First-principles data

Compound  Symmetry  Case  Functional  Remark  Result
Au<sub>2</sub>Ga<sub>2</sub>GeO<sub>6</sub>  No. 12  at a pressure of 9 GPa  PBEsol+D3(BJ)  -  calculated band gap 0.38 eV
monoclinic Pb2Mg2SeSTe2  Pm, No. 6  -  PET-MAD-S 1.6 (machine-learned potential)  -  shear modulus (Hill average) 20.62 GPa; Young's modulus (Hill average) 53.19 GPa; Poisson's ratio (Hill average) 0.289; longitudinal speed of sound in a polycrystal 3.316 km/s; transverse speed of sound in a polycrystal 1.805 km/s; elastic Debye temperature 199.3 K
Sr-Ca-Pt-Zn compound SrCaPt<sub>3</sub>Zn  No. 160  ε_[1-100] = -1.5%, uniaxial  r2SCAN  -  volume 19.0 Å³ per atom
Mg-Y-Al compound MgY<sub>2</sub>Al  No. 71  -  MS0  -  volume 24.8 Å³ per atom
La<sub>2</sub>Ni<sub>4</sub>ZnGe<sub>3</sub> (lanthanum nickel zinc germanide)  No. 115  -  PBEsol  -  volume 16.6 Å³ per atom
Sr4CdO5  I4/mmm  -  PBEsol+D3(BJ)  -  formation energy -2.81 eV per atom
ZrTiMo2Si2  P4mm  -  WC  doubtful: it includes the strain energy of another functional's geometry  formation energy -0.59 eV per atom
Rb<sub>3</sub>KH<sub>4</sub> (rubidium potassium hydride)  No. 65  -  r2SCAN  -  calculated band gap 3.28 eV
K2CaCdP2  P-4m2  -  r2SCAN+rVV10  doubtful  hole mass (harmonic mean over directions) 0.948 m_e
CdHg<sub>4</sub>STe<sub>4</sub>  No. 44  -  PBEsol  -  shear modulus (Hill average) 13.84 GPa; Young's modulus (Hill average) 37.63 GPa; Poisson's ratio (Hill average) 0.360; longitudinal speed of sound in a polycrystal 2.908 km/s; transverse speed of sound in a polycrystal 1.361 km/s; elastic Debye temperature 143.1 K
rhombohedral aluminum carbide  -  ε_[1-100] = -1.5%, uniaxial  PET-OMat-S (machine-learned potential)  -  mean lattice thermal conductivity at 300 K 23.15 W/(m K); lattice thermal conductivity across the c axis at 300 K 24.94 W/(m K); lattice thermal conductivity along the c axis at 300 K 19.57 W/(m K); mean lattice thermal conductivity at 300 K with a single isotope of each element 23.20 W/(m K)
Li<sub>5</sub>H<sub>4</sub>F  No. 12  -  r2SCAN  -  mean distance from the Li site to its 6 nearest neighbours 2.005 Å